First-principles data

HfSn$_{4}$Se$_{9}$Te in P3m1, no. 156, keeping the HfPt$_{4}$Se$_{9}$Te lattice
functional: rVV10
lowest optical phonon at the zone centre (negative if imaginary): 21.50 cm⁻¹

Au$_{2}$Al$_{2}$S$_{3}$Se in C2, no. 5, keeping the Ag$_{2}$Al$_{2}$S$_{3}$Se lattice
functional: r2SCAN
lowest optical phonon at the zone centre (negative if imaginary): 35.75 cm⁻¹
mean electronic relative permittivity: 6.438
long-wavelength refractive index (mean over directions): 2.537